Computed values

When In at the Ga position (InGa) (next to 1 N) in Ga3N2P [P3m1, No. 156] (1/12 substitution) is calculated with HSE06, the N(E) within ~0.4 eV of EF is 0.053 states/eV per atom.
When IrMn3 [Pm-3m, No. 221] is calculated with mBEEF, the N(E) within ~0.4 eV of EF is 0.822 states/eV per atom, the spin polarization near the Fermi level is -30.27 % and the highest spin moment of any atom is 4.035 μ_B. Measurements on it find an ordered moment of 2.6 μB (L12 (AuCu3 type), for Mn).
We ran vdW-DF2 on IrNi2Zn3Zr3 (10-10) [P-62m, No. 189] (d_slab = 6.1 Å) and found that its WF is 4.04 eV.
We ran OFR2 on a neutral Al-on-Zr antisite in ZrTa2Al4 [I4/mmm] (28-atom cell, from the pure elements) (remark: doubtful: it includes the strain energy of another functional's geometry) and found that its E_form is 3.02 eV.
When Fe2GaTi3 [P4/mmm, No. 123] is calculated with rMS-RPBEl, the calculated band-gap energy is 0.00 eV.
When the neutral Na vacancy (VNa) in sodium bismuth titanate [R3, No. 146] (40-atom cell, chemical potentials of the pure elements) is calculated with PET-OMat-S (machine-learned potential), the E_form is 3.62 eV.
When Mo substituting for Nb in NbOI3 [C2] (1 in 6) is calculated with HISS, the calculated max. energy gap near EF is 1.748 eV, the calculated E_gap (HOMO-LUMO) is 1.748 eV and the total spin moment ms of the cell is 1 μ_B.
We ran r²SCAN on a neutral P vacancy (site 1 of 4) in In7GaP4As4 [R3m] (48-atom cell, from the pure elements) and found that its E_form is 2.98 eV.
When Li at the Cu position (LiCu) in CuRh3 [I4/mmm, No. 139] (1/8 substitution) is calculated with HSE06, the N(E) within ~0.4 eV of EF is 0.732 states/eV per atom.
When GaLa2Ni2 [C2/c, No. 15] is calculated with HSE06, the N(E) within ~0.2 eV of EF is 0.531 states/eV per atom.
We ran r²SCAN on AlMoNiW5 [Pmm2, No. 25] and found that its bulk elastic modulus is 277 GPa.
We ran HSE06 on In at the Pd position (InPd) (site 3 of 3) in As3GaLa2Pd4 [C222, No. 21] (1/12 substitution) and found that its N(E) within ~0.4 eV of EF is 0.331 states/eV per atom.